Calculated properties

1. SnSi2O6 (C2), at 3 GPa: PBE0 calculated energy gap 5.88 eV